Calculated properties

r2SCAN on HSE06 geometries run on Si2N2O (Cmc21), Cr on the Si site (Cr(Si)), charge +1, spin 1/2, about C1 symmetry, nucleus: Si with 1 O at 1.61 Å and 3 N at 1.71 to 1.75 Å, 3.12 Å from the atom with the most spin (remark: the isotropic part lacks core polarization) finished: isotropic part of the ²⁹Si hyperfine tensor = -23.9 MHz, anisotropic part b of the silicon-29 hyperfine interaction (where A∥ = a + 2b) = -1.83 MHz